First-principles data

optB88-vdW//r2SCAN+rVV10 gives the reaction O-H* + Y(MeCp)3 → O-Y(MeCp)2* + MeCpH (Y(MeCp)3 = tris(methylcyclopentadienyl)yttrium) on a-HfO2 (6.7 OH/nm²) (cell footprint 1.19 nm²) (remark: r2SCAN+rVV10 missed its lab check on barriers; a lower path may exist; one patch of a glass that a learned potential made) a TS energy relative to separated reactants of -1.14 eV.
rev-vdW-DF2//r2SCAN+rVV10 predicts that the reaction [C4H9S]* + Ru(cymene)(chd) → [C4H9S]Ru(cymene)* + chd (Ru(cymene)(chd) = (1,3-cyclohexadiene)(p-cymene)ruthenium) at a full inhibitor layer of butanethiol (bound by BuSH → C4H9S* + ½ H2; 5.6 per nm²), less one molecule per cell, on clean TiN (100) facet (cell footprint 1.78 nm²) (remark: not checked against measurements; from a constrained structure, not a true saddle; its electronic state is in doubt; the reference layer relaxed to a lower form) has a TS energy relative to separated reactants of 3.96 eV and an activation energy Ea referenced to the adsorbed state of 4.57 eV.
rev-vdW-DF2//r2SCAN+rVV10 gives the reaction Al(iBu)3 → C12H26Al* + H* (by C-H scission; Al(iBu)3 = triisobutylaluminium) at a full inhibitor layer of aniline (bound by aniline → C6H6N* + ½ H2; 2.7 per nm²) on W (110), bare (cell footprint 1.48 nm²) (remark: not checked against measurements) a TS energy relative to separated reactants of 0.51 eV, an activation energy Ea referenced to the adsorbed state of 1.70 eV, a shift of the transition-state energy by the inhibitor, inhibited less uninhibited surface, each at its best site of 2.71 eV and a reaction energy with the products still adsorbed, referenced to the separated reactants of -0.27 eV.
rev-vdW-DF2//r2SCAN+rVV10 predicts that the reaction [C6H5O]* + MoO2Cl2 → Cl* + [C6H5O]MoO2Cl at a full inhibitor layer of phenol (bound by phenol + OH* → C6H5O* + H2O; 4.1 per nm²), less one molecule per cell, on a-SiO2 (4.1 OH/nm²) (cell footprint 1.45 nm²) (remark: not checked against measurements; one patch of a glass that a learned potential made; the slab has a lower form) has a TS energy relative to separated reactants of 1.41 eV, an activation energy Ea referenced to the adsorbed state of 1.83 eV, a reaction energy with the products still adsorbed, referenced to the separated reactants of 0.36 eV and a reaction energy to the fully separated products, referenced to the separated reactants of 0.70 eV.
rev-vdW-DF2//r2SCAN+rVV10 gives the reaction Si(OH)(OtBu)3 → Si(OH)(OtBu)2* + OtBu* (Si(OH)(OtBu)3 = tris(tert-butoxy)(hydroxy)silane) at a full inhibitor layer of butanethiol (bound by BuSH → C4H9S* + ½ H2; 5.7 per nm²), less one molecule per cell, on Ru (0001), bare (cell footprint 1.57 nm²) (remark: not checked against measurements; from a constrained structure, not a true saddle) a TS energy relative to separated reactants of 6.88 eV, an activation energy Ea referenced to the adsorbed state of 7.54 eV and a shift of the transition-state energy by the inhibitor, inhibited less uninhibited surface, each at its best site of 7.79 eV.
optB88-vdW//r2SCAN+rVV10 predicts that the reaction Cu-[C4H11Si]* + HfCl4 → Cu-HfCl3* + [C4H11Si]Cl at a full inhibitor layer of butylsilane (bound by SiH3(nBu) → SiC4H11* + ½ H2; 6.1 per nm²) on Cu (111), bare (cell footprint 1.48 nm²) (remark: not checked against measurements; a surface atom is drawn up, over an unknown barrier; from a constrained structure, not a true saddle) has a TS energy relative to separated reactants of 6.44 eV and an activation energy Ea referenced to the adsorbed state of 6.89 eV.